Formula & Symmetry & Case & Method & Calculated VBM–CBM gap [eV] & experiment \\
\hline
tetragonal PdTa$_{5}$ & No. 123 & - & HSE06 & 0.00 & - \\
cubic Zn$_{2}$AuZr(110) surface & No. 225 & film 4.5 angstroms in thickness & TM & 0.00 & - \\
PdNi3 & C2/m & (010) surface, 5.2 Å film & PBEsol+DMFT & 0.00 & - \\
cubic Hf$_{2}$C(110) surface & No. 227 & film 8.1 angstroms in thickness & BLYP & 0.00 & - \\
Ti$_{2}$Ge & - & (10$\bar{1}$0)-oriented slab, thickness ~12 Å, Zr replacing the outermost Ti atoms & HSE06 & 0.00 & - \\
orthorhombic Al$_{2}$GaPdIr$_{2}$Ta$_{3}$ & No. 38 & - & PBEsol+DMFT & 0.00 & - \\
trigonal AgPt$_{2}$Mg$_{6}$(10$\bar{1}$0) surface & No. 164 & film 11.9 angstroms in thickness & r2SCAN+SOC & 0.00 & - \\
orthorhombic InNa$_{5}$O$_{4}$(100) surface & No. 59 & film 11.0 angstroms in thickness & r2SCAN+rVV10 & 1.81 & - \\
RuPtCuAl6 & P4mm & - & PBEsol & 0.00 & - \\
ZrTe3 & P21/m & sheet, 3 layers & HSE06+D3(BJ) & 0.00 & bulk ZrTe3 (monoclinic, P21/m): band gap 0 eV (a metal, no gap) \\
orthorhombic Ag$_{2}$Se(010) surface & No. 62 & film 7.2 angstroms in thickness & HSE06 & 0.66 & bulk Ag2Se (P212121): band gap 0.08 eV (293 K) \\
monoclinic SiGeC$_{2}$ & No. 8 & - & TASK & 2.70 & - \\
monoclinic Cd$_{2}$Ge$_{2}$PBiAs$_{2}$ & No. 5 & - & AM05 & 0.00 & - \\
tetragonal Cu$_{3}$CoTi$_{4}$(100) surface & No. 107 & film 4.3 angstroms in thickness & HSE06 & 0.00 & - \\
Cs2GeF2Cl4 & I4/mmm & - & HSEsol+SOC & 4.70 & - \\
tetragonal Cu$_{2}$RuTa & No. 139 & - & PBEsol & 0.00 & - \\